Calculated properties

hydrolytic cleavage of the Si–N bond in water, aided by H3PO4, at a Si(OH)-NH vertex of the otherwise H-capped Si4(NH)6 cage used to model silicon nitride, with 3 extra explicit water molecules and 1 M etchant, via an associative route by B3LYP-D4/C-PCM (remark: this method missed its lab check; ωB97M-V's Si-N barriers are far below those from measured etch rates) -> Gibbs energy rise at 25 °C (between the two points that set ωB97M-V's barrier) 53.6 kJ/mol
Si–F bond scission via acid hydrolysis with H3O⁺(aq) in the post-halogen-etch silicon model cluster SiH2(SiH3)–F, with 3 extra explicit water molecules and 1 M etchant, via an associative route by B3LYP-D4/C-PCM (remark: this method missed its lab check; probably too high, as the hydronium must stay beside the bond) -> Gibbs energy rise at 25 °C (between the two points that set ωB97M-V's barrier) 75.8 kJ/mol
the aqueous cleavage of the Si-O bond of Si(CH=CH2)(OH)2-OSiH3 (a cluster model of a low-k film or a silane's monolayer) by acid hydrolysis with H3O⁺, 3 further explicit waters, etchant at 1 mol/L, associative path by B3LYP-D4/C-PCM (remark: this method missed its lab check; a structure keeps a stray imaginary mode; probably too high, as the hydronium must stay beside the bond) -> Gibbs energy rise at 25 °C (between the two points that set ωB97M-V's barrier) 98.7 kJ/mol
W–O bond cleavage in WO2(OH)-OWO2OH (WO3 cluster model) by two HF molecules in aqueous solution, 3 additional explicit water molecules, 1 M preassociated etchant, incoming ligand binds to the metal first by B3LYP-D4/C-PCM (remark: this method missed its lab check; rough, as its top isn't a saddle; the metal has fewer neighbors than in many solids, so may react far more easily than its film; the metal may hold too few waters; ωB97M-V's barriers on metals are below measured ones; forms with a further bridge, which can be much lower, were left out) -> Gibbs energy rise at 25 °C (between the two points that set ωB97M-V's barrier) 50.6 kJ/mol
Si-Ge bond breaking by HF(aq) in SiGe modeled as a Si(SiH3)2(OH)-GeH3 cluster, with 3 extra explicit water molecules and 1 M etchant, via an associative route by B3LYP-D4/C-PCM (remark: this method missed its lab check; ωB97M-V's barriers for Ge and SiGe are far above those from measured etch rates) -> Gibbs energy rise at 25 °C (between the two points that set ωB97M-V's barrier) 87.8 kJ/mol
Si-Ge bond breaking by HF(aq) in SiGe modeled as a SiH(GeH3)F-GeH3 cluster, with 3 extra explicit water molecules and 1 M etchant, via an associative route by B3LYP-D4/C-PCM (remark: this method missed its lab check; ωB97M-V's barriers for Ge and SiGe are far above those from measured etch rates) -> Gibbs energy rise at 25 °C (between the two points that set ωB97M-V's barrier) 103.6 kJ/mol
HF-promoted Si–N hydrolysis of the silicon nitride model cluster Si(NHSiH3)2(OH)-NHSiH3 in water, with 3 extra explicit water molecules and 1 M etchant, via an associative route by B3LYP-D4/C-PCM (remark: this method missed its lab check; ωB97M-V's Si-N barriers are far below those from measured etch rates) -> Gibbs energy rise at 25 °C (between the two points that set ωB97M-V's barrier) 61.9 kJ/mol
aqueous cleavage of the Si-Si bond of Si(SiH3)(PH2)(OH)-SiH3 (a cluster model of silicon with phosphorus) by OH⁻, with 3 extra explicit water molecules and 1 M etchant, via an associative route by B3LYP-D4/C-PCM (remark: this method missed its lab check) -> Gibbs energy rise at 25 °C (between the two points that set ωB97M-V's barrier) 70.6 kJ/mol
breaking of the Sn-O bond in a cluster model of SnO2, Sn(OH)3-OSn(OH)3, on reaction with H2PO4⁻ in the aqueous phase, 3 additional explicit water molecules, 1 M etchant, pathway in which the metal first binds the incoming group by B3LYP-D4/C-PCM (remark: this method missed its lab check; the metal has fewer neighbors than in many solids, so may react far more easily than its film; the metal may hold too few waters; ωB97M-V's barriers on metals are below measured ones; forms with a further bridge, which can be much lower, were left out) -> Gibbs energy rise at 25 °C (between the two points that set ωB97M-V's barrier) 43.0 kJ/mol
oxidative attack of Br2 on the Ga–As bond of the GaCl2(H2O)–AsH2 cluster model of GaAs in water, stepwise oxidation mechanism, 3 additional explicit waters, etchant concentration 1 mol/L by B3LYP-D4/C-PCM (remark: this method missed its lab check; the metal has fewer neighbors than in many solids, so may react far more easily than its film; the metal may hold too few waters; ωB97M-V's barriers on metals are below measured ones) -> Gibbs energy rise at 25 °C (between the two points that set ωB97M-V's barrier) 101.7 kJ/mol
the aqueous cleavage of the Si-N bond of SiH(OH)2-NHSiH3 (a cluster model of silicon nitride) by HF with H3O⁺, 3 further explicit waters, etchant at 1 mol/L, its parts already together, associative path by B3LYP-D4/C-PCM (remark: this method missed its lab check; ωB97M-V's Si-N barriers are far below those from measured etch rates) -> Gibbs energy rise at 25 °C (between the two points that set ωB97M-V's barrier) 25.9 kJ/mol
F⁻-induced Si–Si bond scission in the silicon model cluster SiH(SiH3)2–SiH3 in water, 3 additional explicit water molecules, 1 M etchant, direct pathway without adduct formation by B3LYP-D4/C-PCM (remark: this method missed its lab check) -> Gibbs energy rise at 25 °C (between the two points that set ωB97M-V's barrier) 143.5 kJ/mol
Si-O bond scission in Si(OH)3-OHf(OH)3 (Hf silicate cluster model) by aqueous F⁻, with 3 extra explicit water molecules and 1 M etchant, via an associative route by B3LYP-D4/C-PCM (remark: this method missed its lab check; the metal has fewer neighbors than in many solids, so may react far more easily than its film; the metal may hold too few waters; forms with a further bridge, which can be much lower, were left out) -> Gibbs energy rise at 25 °C (between the two points that set ωB97M-V's barrier) 81.7 kJ/mol
bond-breaking attack of two HF on the Si–Si bond of the Si model cluster Si(SiH3)(OH)2-SiH3 in water, 3 additional explicit water molecules, 1 M preassociated etchant, associative pathway by B3LYP-D4/C-PCM (remark: this method missed its lab check) -> Gibbs energy rise at 25 °C (between the two points that set ωB97M-V's barrier) 91.2 kJ/mol
Si–Cl bond-breaking reaction of SiH3-Cl with HF in water, with 3 extra explicit water molecules and 1 M etchant, via an associative route by B3LYP-D4/C-PCM (remark: this method missed its lab check; rough, as its top isn't a saddle) -> Gibbs energy rise at 25 °C (between the two points that set ωB97M-V's barrier) 37.8 kJ/mol
the aqueous cleavage of the In-P bond of InCl2(H2O)-PH2 (a cluster model of InP) by HCl, 3 further explicit waters, etchant at 1 mol/L, its parts already together, a path on which the metal first binds the new group by B3LYP-D4/C-PCM (remark: this method missed its lab check; the metal has fewer neighbors than in many solids, so may react far more easily than its film; the metal may hold too few waters; ωB97M-V's barriers on metals are below measured ones) -> Gibbs energy rise at 25 °C (between the two points that set ωB97M-V's barrier) 38.6 kJ/mol
breaking of the Si-Ge bond in a cluster model of SiGe, SiF3-GeH3, on reaction with OH⁻ in the aqueous phase, with 3 extra explicit water molecules and 1 M etchant, via an associative route by B3LYP-D4/C-PCM (remark: this method missed its lab check; ωB97M-V's barriers for Ge and SiGe are far above those from measured etch rates) -> Gibbs energy rise at 25 °C (between the two points that set ωB97M-V's barrier) 60.6 kJ/mol
the aqueous cleavage of the Ge-Ge bond of Ge(GeH3)F2-GeH3 (a cluster model of germanium) by water, 3 further explicit waters, in pure water, direct path with no adduct by B3LYP-D4/C-PCM (remark: this method missed its lab check; ωB97M-V's barriers for Ge and SiGe are far above those from measured etch rates) -> Gibbs energy rise at 25 °C (between the two points that set ωB97M-V's barrier) 157.1 kJ/mol
aqueous cleavage of the Ge-S bond of Ge(OH)3-SGeH3 (a cluster model of sulfur-passivated germanium) by HF with H3O⁺, 3 additional explicit water molecules, 1 M preassociated etchant, associative pathway by B3LYP-D4/C-PCM (remark: this method missed its lab check) -> Gibbs energy rise at 25 °C (between the two points that set ωB97M-V's barrier) 68.2 kJ/mol
the aqueous oxidation of the Ge-Ge bond of Ge(GeH3)F2-GeH3 (a cluster model of germanium) by HO2⁻, 3 further explicit waters, etchant at 1 mol/L, multistep oxidation by B3LYP-D4/C-PCM (remark: this method missed its lab check; ωB97M-V's barriers for Ge and SiGe are far above those from measured etch rates) -> Gibbs energy rise at 25 °C (between the two points that set ωB97M-V's barrier) 66.7 kJ/mol
the aqueous cleavage of the Si-Si bond of SiH-Si across the dimer of a nine-atom cage cut from Si(100) and capped with H (a cluster model of silicon) by HF, 3 further explicit waters, etchant at 1 mol/L, direct path with no adduct by B3LYP-D4/C-PCM (remark: this method missed its lab check; rough, as its top isn't a saddle) -> Gibbs energy rise at 25 °C (between the two points that set ωB97M-V's barrier) 112.0 kJ/mol
reaction of F⁻ with the Si(SiH3)3–Cl cluster model of halogen-etched Si that breaks the Si–Cl bond in water, no further explicit waters, etchant at 1 mol/L, direct path with no adduct by B3LYP-D4/C-PCM (remark: this method missed its lab check; rough, as its top isn't a saddle; with so few waters the separated reactants lie too high, so the etchant seems too reactive) -> Gibbs energy rise at 25 °C (between the two points that set ωB97M-V's barrier) 23.4 kJ/mol
HF-assisted H2O2 oxidation of the Si-Si bond of the Si model cluster Si(SiH3)(OH)2-SiH3 in aqueous solution, nonconcerted oxidation, 3 additional explicit H₂O, 1 M preformed etchant complex by B3LYP-D4/C-PCM (remark: this method missed its lab check) -> Gibbs energy rise at 25 °C (between the two points that set ωB97M-V's barrier) 77.7 kJ/mol
the aqueous cleavage of the Hf-O bond of Hf(OH)3-OHf(OH)3 (a cluster model of HfO2) by Cl⁻, 3 further explicit waters, etchant at 1 mol/L, a path on which the metal first binds the new group by B3LYP-D4/C-PCM (remark: this method missed its lab check; the metal has fewer neighbors than in many solids, so may react far more easily than its film; the metal may hold too few waters; ωB97M-V's barriers on metals are below measured ones; forms with a further bridge, which can be much lower, were left out) -> Gibbs energy rise at 25 °C (between the two points that set ωB97M-V's barrier) 51.9 kJ/mol